DFT results

formula; case; theory; remark; thermodynamically stable charge state across the entire band gap of Si [e]
Si dangling bond backed by Si_2O, with added OH, in the interface region of Al₂O₃ on a Si(001) substrate; 0.6 Å into the Si from interface 1, the upper (001) face of Si against Al2O3; HISS; "one site in one model; shallow levels aren't counted; a lower structure may be missing"; 0.00
P on Si's site near the interface of Si3N4 on Si(001); 9.3 Å into the Si from interface 1; DFT-r2SCAN; "one site in one model; shallow levels aren't counted"; 1
V_Si with 4 H atoms added, near the interface of Si₄O₅N₂ on Si(001); 3.4 Å into the Si from interface 1; DFT-HSE06; "one site in one model; shallow levels aren't counted"; 0.00
Si₂N₂O/Si(001) interface with a nearby oxygen vacancy; 0.3 Å into the amorphous Si2N2O from interface 1, at a site bonded to 2 Si; TASK; "one site in one model; shallow levels aren't counted; includes a wider rearrangement of the stack"; 0.00